Calculated properties

* Mg3Ag4In (R-3m): r²SCAN interband ε2 (3 eV) 7.7, interband ε2 (5 eV) 1.9
* C2 S1 Sn1 Zr4 (No. 187): r²SCAN interband ε2 (0.5 eV) 37, interband ε2 (0.75 eV) 34, interband ε2 (1 eV) 33, interband ε2 (1.25 eV) 27, interband ε2 (1.5 eV) 24, interband ε2 (2 eV) 14
* NbSiP (I4/mmm): r²SCAN interband ε2 (3 eV) 16, interband ε2 (5 eV) 15
* Au3 Mg4 Pd1 (No. 166): r²SCAN interband ε2 (0.5 eV) 94, interband ε2 (0.75 eV) 30, interband ε2 (1 eV) 25, interband ε2 (1.25 eV) 26, interband ε2 (1.5 eV) 23, interband ε2 (2 eV) 13
* Ni3C (R-3c): r²SCAN interband ε2 (3 eV) 14, interband ε2 (5 eV) 8.0
* Ni1 Pt1 Rh1 Ta1 (No. 119): r²SCAN interband ε2 (0.5 eV) 57, interband ε2 (0.75 eV) 34, interband ε2 (1 eV) 29, interband ε2 (1.25 eV) 28, interband ε2 (1.5 eV) 23, interband ε2 (2 eV) 21
* ScTi4N5 (Immm): r²SCAN interband ε2 (3 eV) 2.7, interband ε2 (5 eV) 8.4
* Ba1 Ga1 Sn1 (No. 194): r²SCAN interband ε2 (3 eV) 14, interband ε2 (5 eV) 7.1
* In4 Ir1 Rh1 Y2 (No. 38): r²SCAN interband ε2 (3 eV) 16, interband ε2 (5 eV) 7.9
* La3 Pt2 Zn9 (No. 71): r²SCAN interband ε2 (3 eV) 9.9, interband ε2 (5 eV) 7.8
* Zr6CoSn2 (P-62m): r²SCAN interband ε2 (3 eV) 14, interband ε2 (5 eV) 10
* ordered Ba0.75Ca0.25Ag (No. 123): r²SCAN interband ε2 (0.5 eV) 34, interband ε2 (0.75 eV) 13, interband ε2 (1 eV) 5.5, interband ε2 (1.25 eV) 4.5, interband ε2 (1.5 eV) 5.7, interband ε2 (2 eV) 8.3
* Nb9Pt4Ga (I4/mcm): r²SCAN interband ε2 (3 eV) 19, interband ε2 (5 eV) 12
* Ga3 La1 Zn4 (No. 123): r²SCAN interband ε2 (0.5 eV) 60, interband ε2 (0.75 eV) 40, interband ε2 (1 eV) 28, interband ε2 (1.25 eV) 18, interband ε2 (1.5 eV) 14, interband ε2 (2 eV) 24
* Ga1 Ni2 Tm6 (No. 71): r²SCAN interband ε2 (3 eV) 12, interband ε2 (5 eV) 5.6
* B1 Ru3 (No. 63): r²SCAN interband ε2 (0.5 eV) 116, interband ε2 (0.75 eV) 93, interband ε2 (1 eV) 72, interband ε2 (1.25 eV) 67, interband ε2 (1.5 eV) 48, interband ε2 (2 eV) 32
* SrAgF6 (R-3m): r²SCAN interband ε2 (0.5 eV) 9.5, interband ε2 (0.75 eV) 0.07, interband ε2 (1 eV) 0.00, interband ε2 (1.25 eV) 0.00, interband ε2 (1.5 eV) 0.01, interband ε2 (2 eV) 0.63
* CuAuSn2Se4 (Fmm2): r2SCAN+rVV10 interband ε2 (0.5 eV) 66, interband ε2 (0.75 eV) 26, interband ε2 (1 eV) 10, interband ε2 (1.25 eV) 4.5, interband ε2 (1.5 eV) 3.7, interband ε2 (2 eV) 5.3
* As1 Ce1 Pd1 (No. 194): r²SCAN interband ε2 (0.5 eV) 11, interband ε2 (0.75 eV) 4.6, interband ε2 (1 eV) 3.5, interband ε2 (1.25 eV) 4.7, interband ε2 (1.5 eV) 26, interband ε2 (2 eV) 22
* TiBe2 (Fd-3m): r²SCAN interband ε2 (3 eV) 14, interband ε2 (5 eV) 6.5
* Mg4 Si2 Sr1 (No. 136): r²SCAN interband ε2 (3 eV) 16, interband ε2 (5 eV) 4.6
* Ir1 Rh2 Zn3 Zr3 (No. 189): r²SCAN interband ε2 (3 eV) 18, interband ε2 (5 eV) 8.6
* B2 Mn2 Sc1 (No. 139): r²SCAN interband ε2 (3 eV) 16, interband ε2 (5 eV) 7.5
* Ca2 Ga3 Zn1 (No. 8): r²SCAN interband ε2 (3 eV) 17, interband ε2 (5 eV) 4.8